## monoclinic Zn₂NiCuGe in #10
HSEsol results
V/N: 13.7 Å3/atom

## Pb4SnSSe4 in R3m, (11-20) surface, 8.5 Å film
HSE results
γ_surf: 0.20 J/m2